* HCOOH + bare TiN(111) (Ti-terminated) system, coverage 1.08 per nm², reacted: split into OH (on Ti) and CHO (on Ti), 1 C-O bond opened: vdW-DF2 (remark: the same calculation in r2SCAN+rVV10 missed its lab check; other products may be lower) reactive adsorption energy from the gas (negative if exothermic) -5.67 eV
* am-InGaZnO4, Ga atom (bonded to 4 O; 3.66 Å from the defect) at an O vacancy with one H 2.4 Å away (charge -1; as H on metal; the missing O was bonded to 3 In and 1 Ga; the metals nearest to the vacant site are Ga at 1.4 Å, In at 1.9 Å, In at 2.1 Å, In at 2.5 Å and Ga at 3.4 Å): HSE06 on r2SCAN geometries (remark: such values missed their lab check; a learned potential made the glass; it may ionize in a larger cell; metals trap two of the electrons, and in HSE06 such forms are almost never as stable as charge +1) quadrupole coupling C_Q of ⁷¹Ga 23.4 MHz
* Ge(111) whose top-layer Ge atoms each carry one H, etch step (*Ge)GeF3 + F(g) → *Ge• + GeF4(g) (F• breaking the last Ge-Ge back bond; once the site has reacted with 2 HF), 1.25 nm^2 surface supercell: r2SCAN+rVV10 (remark: its electronic state is in doubt) zero-point correction to the reaction energy (from the separated reactants to the separated products) 0.04 eV
* wurtzite AlN (P63mc), Os on Al's site, charge +2, spin 1/2, about Cs symmetry, nucleus: Al with 4 N at 1.86 to 1.95 Å, 3.24 Å from the atom with the most spin, mean of 2 alike: r2SCAN on HSE06 geometries (remark: the isotropic part lacks core polarization) isotropic ²⁷Al hyperfine coupling a 9.90 MHz, axial ²⁷Al hyperfine coupling b (A∥ = a + 2b) 1.34 MHz
* a free-standing (101) film of 6 cation layers cut from tetragonal (P42/nmc) ZrO2, indexed on a 3.6 × 3.6 × 5.2 Å cell, bare, doped with 1 Nb for Zr and 1 N for O per 45 Å² cell, dopants in the second cation layer: r2SCAN+rVV10 (remark: not checked against measurements) shortest distance from Nb to N 1.89 Å, mean change in the bond vectors far from the dopants 0.03 Å
* HfZrO4 (Pc, #7), Si-O pair (Si_{Hf}–O_{i}), polar orthorhombic phase, Hf and Zr in alternate (001) planes, charge -1, spin 1/2, about C1 symmetry, nucleus: Si with 6 O at 1.74 to 2.01 Å, part of the defect, 1.75 Å from the atom with the most spin: HSE06 (remark: this charge is never the stable one; the isotropic part lacks core polarization) principal ²⁹Si hyperfine value (smallest in size) 17.0 MHz, principal ²⁹Si hyperfine value (middle in size) 19.7 MHz, principal ²⁹Si hyperfine value (largest in size) 20.0 MHz
* gas-phase dissociative electron attachment e⁻ + YH(NMe2)2 → YH(NMe2) + NMe2⁻: ωB97M-V//ωB97X-D3(BJ) (remark: not checked against measurements) thermochemical threshold energy at 0 K 3.26 eV
* MgAl2O4 in non-crystalline form, one Ar atom, at one cell's bottleneck, in a ring of 4 Al, 1 Mg and 5 O atoms, centred 1.12 Å from the nearest atom of the undisturbed glass, closest contact Ar to Al 2.24 Å: rev-vdW-DF2 on r2SCAN+rVV10 geometries (remark: not checked against measurements; a learned potential made the glass; bonds of the glass change; a lower path may be missing) barrier to permeation (highest point of the easiest path through the glass, relative to the free gas) 4.11 eV, barrier to diffusion (highest point of the easiest path through the glass, relative to the lowest site) 3.29 eV
* pristine (001) facet of C54-type TiSi2, C atom (bonded to 3 H and C; one of 4 alike) of intact adsorbed Hf(NEtMe)4, adsorbate coverage of 0.64 per nm²: r2SCAN on r2SCAN+rVV10 geometries (remark: the thin slab distorts; the surface is metastable, as it has a lower form; the hole is probably overscreened in this small cell) Bader charge of C (with the core hole, counting its charge) -1.11 e, adsorbate's gain of Bader electrons with the core hole (which overstates the charge transfer) 0.44
* wurtzite Ga0.67Sc0.33N(0001) capacitor with W-terminated WN(0001) electrodes under short-circuit boundary conditions, film 8 cation planes thick, ordered alloy with zigzag chains of the rarer cation, NiAs-type WN electrodes strained to fit it, single polarization domain: r2SCAN+rVV10 (remark: not checked against measurements) lower principal strain of the electrode to fit the film (positive if tensile) 1.3 %, higher principal strain of the electrode to fit the film (positive if tensile) 1.3 %
* unmodified aluminum (111), ordered monolayer of the phosphonic acid C18H39O3P (R-PO(OH)2 → RPO3* + H2, R = octadecyl), coverage 4.15 molecules nm⁻², 2 per surface cell: rev-vdW-DF2 (remark: this kind of calculation missed its lab check; such tilts were far too large) mean tilt of the tails from the surface normal 43.5 degrees
* single Mg-for-Mo substitution 1.7 Å deep in the Si-terminated (10-11) slab of hexagonal MoSi2, Mg moves off-site on relaxation: rev-vdW-DF2 height of Mg above the clean surface's top atoms -0.16 Å, displacement of Mg from the lattice site 1.57 Å, distance from Mg to the nearest Si 2.60 Å, distance from Mg to the nearest Mo 2.98 Å, Bader charge of Mg 1.46 e, largest displacement of a host atom 0.46 Å